Computed values

With PBEsol ΔSCF on r2SCAN+rVV10 geometries, we obtain for a C atom (in C3H9Si; bonded to 3 H and Si; one of 3 alike) of reacted SiMe3(OEt) (split into C3H9Si (on O) and C2H5O (on Mo)) on Mo(110) surface with a 1/2 ML (2×1) oxygen overlayer in threefold sites (at a coverage of 0.89/nm²) (remark: its lab check passed, but had no case like this; other products may be lower) a C 1s core-electron binding energy (CEBE) from EF on a scale anchored to one measured line of 284.14 eV.
Calculations on the band of the O-H stretch of hydrogen-bonded OH2 bonded to Al (the 2nd highest in wavenumber of 6 such; one mode per cell) on AlN(0001) with 0.75 ML OH and 0.25 ML H2O on the top-layer Al atoms (slab model with a cell area of 1.0 nm²) with DFT-PBEsol (remark: not checked against measurements; the slab has an unscreened polarization field; rough, from few k-points) yield a per-cell infrared absorption intensity summed over x and y in the surface plane of 2300 km/mol.
With PBEsol on HSE06 geometries, we obtain for a tantalum interstitial in diamond cubic Si (space group Fd-3m) (charge 0, spin 1/2, about C3v symmetry, nucleus: Si with 4 Si at 2.32 to 2.40 Å and 1 Ta at 2.52 Å, 2.52 Å from the atom with the most spin) (remark: sensitive to the k-mesh) a Voronoi atomic spin population ρ of 0.026 electrons.
With r2SCAN+rVV10, we obtain for a substrate-free Hf0.5Zr0.5O2 film with a thickness of 7 cation layers, cut parallel to the (010) plane of the polar Pca21 crystal (Ps along c, interleaved Hf and Zr atomic layers, nothing adsorbed) (remark: not checked against measurements) a mean QTAIM charge of the cations in cation plane 1 from the surface with the higher vacuum level of 2.59 e, a mean QTAIM charge of the cations in cation plane 2 from the surface with the higher vacuum level of 2.66 e, a mean QTAIM charge of the cations in cation plane 3 from the surface with the higher vacuum level of 2.66 e, a mean QTAIM charge of the cations in cation plane 4 from the surface with the higher vacuum level of 2.67 e, a mean QTAIM charge of the cations in cation plane 5 from the surface with the higher vacuum level of 2.67 e and a mean QTAIM charge of the cations in cation plane 6 from the surface with the higher vacuum level of 2.66 e.